DFT results

## hexagonal ScB2(11-20) contact to kesterite Cu2ZnSnS4(100)
r2SCAN+rVV10 with HSE06 band edges results
remark: this method failed a lab check: a barrier's change between two metals on one substrate
n-type barrier height: 0.489 eV
p-type barrier height: 0.841 eV